Calculated properties

Task: estimate the ωB97M-V//r2SCAN+rVV10 with a CCSD(T) cluster correction result for the etch step (*O)SiF3 + HF(g) + NH3(g) → *OH + NH3(g) + SiF4(g) (HF breaking the last Si-O back bond, with NH3 as the proton's relay; once the site has reacted with 2 HF) on OH-covered amorphous SiO<sub>2</sub> (4.1 nm⁻²) (1.45 nm² cell, Si site starting with 1.57, 1.57 and 1.57 Å bonds to F and one 1.59 Å bond to O) (remark: not checked against measurements; a proton is already shared or passed in the adsorbed state; a structure isn't fully relaxed; one patch of a glass that a learned potential made; one site of one small amorphous model; the surface is metastable, as it has a lower form).
Answer: pre-reaction coadsorption energy of both molecules, negative when bound -1.49 eV